First-principles data

r²SCAN predicts that a (11-20) slab of ordered In0.75Ga0.25As (#156) (film 8.4 angstroms in thickness) has an ionization energy of 5.36 eV.
MACE-MPA-0 (machine-learned potential) gives Sc4O5 (#87) an elastic constant C44 of 62.97 GPa, a Poisson's ratio (Hill average) of 0.252, a longitudinal speed of sound in a polycrystal of 7.421 km/s, a transverse speed of sound in a polycrystal of 4.274 km/s and an elastic Debye temperature of 616.0 K.
PBEsol+DMFT predicts that La3Cu2BiO8 (P4mm) has a largest lasting moment of a d shell in the paramagnet of 0.368 μB and a largest instantaneous moment of a d shell of 0.911 μB.
EAM (force field) predicts that Co5Cu3Al2 (Pm) has a volume of 12.2 Å³/atom.